First-principles data

When an O dangling bond (backed by one Ge) near the interface of GeO2 on Ge(001) (5.0 Å into the amorphous GeO2 from interface 2, total charge 0, reaction: O-H + H′2 → O-H′ + HH′) is calculated with RPBE (remark: one path at one site in one model; not checked against measurements), the energy of the initial state with respect to a lone neutral passivated site and a free H₂ molecule is 0.08 eV, the ΔETS relative to a lone neutral passivated DB and H₂ gas is 2.82 eV and the product-state energy referenced to the isolated neutral passivated defect and gaseous H₂ is 0.08 eV.
When a Ge2Si≡Si• center near the interface of HfO₂/SiO₂ with Si₀.₇₅Ge₀.₂₅(001) coherently strained to Si (0.6 Å into the Si0.75Ge0.25 from interface 4, the lower (001) face of Si0.75Ge0.25 against SiO2, total charge 0, reaction: Si-H + H′2 → Si-H′ + HH′) is calculated with HISS (remark: one path at one site in one model; the same calculation in HSE06 missed its lab check), the energy of the initial state with respect to a lone neutral passivated site and a free H₂ molecule is 0.31 eV and the product-state energy referenced to the isolated neutral passivated defect and gaseous H₂ is 0.31 eV.
We ran r²SCAN on a near-interface Ga dangling bond with three N back-bonds at Si₃N₄ on both polar faces of GaN (0.6 Å into the GaN from interface 1, the Ga face, (0001), of GaN against Si3N4, total charge 0, reaction: Ga-H + H′2 → Ga-H′ + HH′) (remark: one path at one site in one model; the H2 is bound to the site; not checked against measurements) and found that its energy of the initial state with respect to a lone neutral passivated site and a free H₂ molecule is 0.82 eV and its ΔETS relative to a lone neutral passivated DB and H₂ gas is 1.53 eV.
When a Si dangling bond (backed by two Si and one Ge, a centre of the Pb family) near the interface of SiO2 on Si0.75Ge0.25(001) strained to Si (0.9 Å into the Si0.75Ge0.25 from interface 1, total charge 0, reaction: Si-H + H′2 → Si-H′ + HH′) is calculated with r²SCAN (remark: one path at one site in one model; the same calculation in HSE06 missed its lab check), the energy of the initial state with respect to a lone neutral passivated site and a free H₂ molecule is 0.08 eV, the ΔETS relative to a lone neutral passivated DB and H₂ gas is 2.57 eV and the product-state energy referenced to the isolated neutral passivated defect and gaseous H₂ is 0.17 eV.
We ran HSE on an Al DB with three N back bonds near the Si₃N₄/Al₀.₂₅Ga₀.₇₅N interfaces on the polar faces (0.7 Å into the Al0.25Ga0.75N from interface 1, the metal face, (0001), of Al0.25Ga0.75N against Si3N4, total charge 0, reaction: Al-H + H′2 → Al-H′ + HH′) (remark: one path at one site in one model; not checked against measurements) and found that its energy of the initial state with respect to a lone neutral passivated site and a free H₂ molecule is 0.84 eV and its product-state energy referenced to the isolated neutral passivated defect and gaseous H₂ is 0.84 eV.
We ran r2SCAN+rVV10 on a Si dangling bond (backed by three Si, a centre of the Pb family) near the interface of Si₄O₅N₂ on a Si(001) substrate (0.9 Å into the Si from interface 1, total charge 0, reaction: Si-H + H′2 → Si-H′ + HH′) (remark: one path at one site in one model; the same calculation in HSE06 missed its lab check) and found that its energy of the initial state with respect to a lone neutral passivated site and a free H₂ molecule is 0.39 eV, its ΔETS relative to a lone neutral passivated DB and H₂ gas is 2.42 eV and its product-state energy referenced to the isolated neutral passivated defect and gaseous H₂ is 0.50 eV.
We ran RPBE on a three-Hf-backed O dangling-bond trap near the amorphous HfO₂/single-layer MoS₂ interface (1.8 Å into the amorphous HfO2 from interface 1, total charge 0, reaction: O-H + H′2 → O-H′ + HH′) (remark: one path at one site in one model; not checked against measurements) and found that its energy of the initial state with respect to a lone neutral passivated site and a free H₂ molecule is 0.81 eV, its ΔETS relative to a lone neutral passivated DB and H₂ gas is 1.82 eV and its product-state energy referenced to the isolated neutral passivated defect and gaseous H₂ is 0.89 eV.
We ran r²SCAN on a Ga dangling bond (backed by three N) near the interface of SiO2 on the polar faces of GaN (0.7 Å into the GaN from interface 1, the Ga face, (0001), of GaN against SiO2, total charge 0, reaction: Ga-H + H′2 → Ga-H′ + HH′) (remark: one path at one site in one model; an end point may not be fully relaxed; not checked against measurements) and found that its energy of the initial state with respect to a lone neutral passivated site and a free H₂ molecule is 0.50 eV.
We ran HSE on a near-interface Si dangling bond with three O neighbours in SiO₂/Si(001) (model 3) (3.6 Å into the amorphous SiO2 from interface 2, total charge 0, reaction: Si-H + H′2 → Si-H′ + HH′) (remark: one path at one site in one model; this method missed its lab check) and found that its energy of the initial state with respect to a lone neutral passivated site and a free H₂ molecule is 0.37 eV, its ΔETS relative to a lone neutral passivated DB and H₂ gas is 2.72 eV and its product-state energy referenced to the isolated neutral passivated defect and gaseous H₂ is 0.02 eV.
When an N dangling bond (backed by three Ga) near the interface of Al2O3 on Al0.25Ga0.75N(0001) (1.0 Å into the Al0.25Ga0.75N from interface 2, the N face, (000-1), of Al0.25Ga0.75N against Al2O3, total charge 0, reaction: N-H + H′2 → N-H′ + HH′) is calculated with r2SCAN+rVV10 (remark: one path at one site in one model; not checked against measurements), the energy of the initial state with respect to a lone neutral passivated site and a free H₂ molecule is 0.76 eV, the ΔETS relative to a lone neutral passivated DB and H₂ gas is 2.67 eV and the product-state energy referenced to the isolated neutral passivated defect and gaseous H₂ is 0.76 eV.
When a near-interface As dangling bond back-bonded to one Al, one Ga and one In in Al₂O₃/As-terminated In₀.₅Ga₀.₅As(001) (1.0 Å into the In0.5Ga0.5As from interface 2, the lower As-terminated (001) face of In0.5Ga0.5As against Al2O3, total charge 0, reaction: As-H + H′2 → As-H′ + HH′) is calculated with HSE (remark: one path at one site in one model; an end point may not be fully relaxed; not checked against measurements), the energy of the initial state with respect to a lone neutral passivated site and a free H₂ molecule is 0.33 eV.
We ran r2SCAN+rVV10 on dangling bond on a silicon atom with two nitrogen and one oxygen nearest neighbors, in the vicinity of the Si₂N₂O/Si(001) interface (3.5 Å into the amorphous Si2N2O from interface 1, total charge 0, reaction: Si-H + H′2 → Si-H′ + HH′) (remark: one path at one site in one model; not checked against measurements) and found that its energy of the initial state with respect to a lone neutral passivated site and a free H₂ molecule is 0.70 eV, its ΔETS relative to a lone neutral passivated DB and H₂ gas is 2.62 eV and its product-state energy referenced to the isolated neutral passivated defect and gaseous H₂ is 0.06 eV.
When a Si dangling bond (backed by three C) near the interface of nitrided SiO2 on the polar faces of 4H-SiC (0.7 Å into the 4H-SiC from interface 1, the Si face, (0001), of 4H-SiC against nitrided SiO2, total charge 0, reaction: Si-H + H′2 → Si-H′ + HH′) is calculated with HSE (remark: one path at one site in one model; this method missed its lab check), the energy of the initial state with respect to a lone neutral passivated site and a free H₂ molecule is 0.38 eV, the ΔETS relative to a lone neutral passivated DB and H₂ gas is 2.79 eV and the product-state energy referenced to the isolated neutral passivated defect and gaseous H₂ is 0.38 eV.
We ran r²SCAN on Si dangling bond back-bonded to two Si and one O near the interface of the HfO₂/SiO₂/Si(001) stack (0.6 Å into the Si from interface 1, the upper (001) face of Si against SiO2, total charge 0, reaction: Si-H + H′2 → Si-H′ + HH′) (remark: one path at one site in one model; the same calculation in HSE06 missed its lab check) and found that its energy of the initial state with respect to a lone neutral passivated site and a free H₂ molecule is 0.57 eV and its product-state energy referenced to the isolated neutral passivated defect and gaseous H₂ is 0.09 eV.
When an N dangling bond (backed by three Ga) near the interface of Al2O3 on GaN(0001) (1.1 Å into the GaN from interface 2, the N face, (000-1), of GaN against Al2O3, total charge 0, reaction: N-H + H′2 → N-H′ + HH′) is calculated with HSE (remark: one path at one site in one model; not checked against measurements), the energy of the initial state with respect to a lone neutral passivated site and a free H₂ molecule is 1.42 eV, the ΔETS relative to a lone neutral passivated DB and H₂ gas is 3.31 eV and the product-state energy referenced to the isolated neutral passivated defect and gaseous H₂ is 1.42 eV.
When an N dangling bond (backed by two Si) near the interface of Si3N4 on Si(001) (3.3 Å into the amorphous Si3N4 from interface 1, total charge 0, reaction: N-H + H′2 → N-H′ + HH′) is calculated with HISS (remark: one path at one site in one model; not checked against measurements), the energy of the initial state with respect to a lone neutral passivated site and a free H₂ molecule is 0.48 eV, the ΔETS relative to a lone neutral passivated DB and H₂ gas is 3.71 eV and the product-state energy referenced to the isolated neutral passivated defect and gaseous H₂ is 0.23 eV.
We ran r2SCAN+rVV10 on a Si dangling bond (backed by two Si and one O) near the interface of Al2O3 on Si(001) (0.6 Å into the Si from interface 1, the upper (001) face of Si against Al2O3, total charge 0, reaction: Si-H + H′2 → Si-H′ + HH′) (remark: one path at one site in one model; the same calculation in HSE06 missed its lab check) and found that its energy of the initial state with respect to a lone neutral passivated site and a free H₂ molecule is 0.02 eV, its ΔETS relative to a lone neutral passivated DB and H₂ gas is 2.10 eV and its product-state energy referenced to the isolated neutral passivated defect and gaseous H₂ is 0.02 eV.